Calculated properties

Within DFT-PBEsol, Zr3NbAl2C2 [P3m1] is found to have a V/N of 16 A^3/atom.

Within DFT-r2SCAN, tetragonal InAlAsP [#115] is found to have a lowest Γ-point phonon frequency excluding acoustic modes (imaginary reported as negative) of 58.87 cm-1, an average κ_L at 300 K of 21.86 W/m·K, a κ_lat ⊥ c at 300 K of 24.86 W/m·K and an isotopically pure lattice thermal conductivity κ_pure at 300 K, averaged over x, y and z of 21.91 W/m·K.

Within r2SCAN+rVV10, trigonal Fe2Ga2S5 [#164] (uniaxial strain ∥ [11-20]: +2.4%) (remark: not the ground state) is found to have a V/N of 19 A^3/atom.

Within DFT-PBEsol, orthorhombic Pb2Mg2S3Se [#25] is found to have a V/N of 29 A^3/atom.

NbCoPdSi2 [I-4m2] was studied in r2SCAN+SOC, where its near-Fermi-level density of states (DOS, window half-width ≈ 0.2 eV) equals 0.451 states/eV per atom, its maximum atom-resolved spin moment equals 1.004 Bohr magnetons and its magnitude of the largest atomic orbital magnetic moment equals 0.040 Bohr magnetons.

Within BEEF-vdW, Li2AuSi [F-43m] is found to have a computed E_g of 0.0 eV.

Within AM05, trigonal Pb5SnS5Se [#156] (under biaxial strain of +3.6% in the (0001) plane, other dimensions fixed) is found to have a strain energy per atom of 24.23 meV/atom and an average in-plane stress (tensile positive) of 3.830 GPa.

NaLiSrBr4 [Cm] (at 2 GPa) was studied in PET-OMAD-S (machine-learned potential), where its lowest Γ-point phonon frequency excluding acoustic modes (imaginary reported as negative) equals 38.14 cm-1.

Within vdW-DF-C09, Rb2LiBi [Cmcm] (+2% biaxial strain in the (001) plane) is found to have a computed E_g^dir of 0.461 eV.

Within SevenNet-l3i5 (machine-learned potential), CaCu2In [Pmma] is found to have a V/N of 20 A^3/atom.

Within PET-OMAD-S (machine-learned potential), Ti6AuTe2 [P-62m] is found to have a bulk modulus of 126 GPa.

orthorhombic AgPS [#62] was studied in DFT-HSE06, where its d_max from Ag to its first coordination shell equals 2.611 Å.

Ti2SiN [P63/mmc] was studied in DFT-HSE06 (remark: doubtful: it includes the strain energy of another functional's geometry), where its E_form equals -1.3 eV/atom.

tetragonal Cs2K2OI2 [#139] was studied in DD-RSH-CAM, where its computed E_g equals 4.4 eV.

monoclinic K2ScSbS4 [#10] was studied in DFT-r2SCAN, where its m_e* equals 0.90 mₑ.

Within r2SCAN+rVV10, tetragonal LaNiRuGe2 [#119] is found to have a near-Fermi-level density of states (DOS, window half-width ≈ 0.2 eV) of 0.509 states/eV per atom.